| formula | system | observed | functional | computed bandgap energy [eV] |
|---|---|---|---|---|
| zinc blende BN | pressurized to 2 GPa | BN (zincblende, F-43m) at ambient pressure: band gap 6.4 eV (300 K) | PBEsol | 4.3 |